Computed values

## fluorine adatom on a clean platinum (111) surface, surface concentration 0.94E14 cm-2
rev-vdW-DF2 results
shortest bond from adsorbate F to surface Pt: 1.97 Å